First-principles data

Calculations on LuHBrI [P-3m1, #164] (ordered P-3m1 structure with 15% unlike-atom pairs) with revPBE0 (remark: doubtful: it includes the strain energy of another functional's geometry) yield a relative energy vs. the P-3m1 ordering with 10% heteroatomic pairs of 0.628 meV per atom.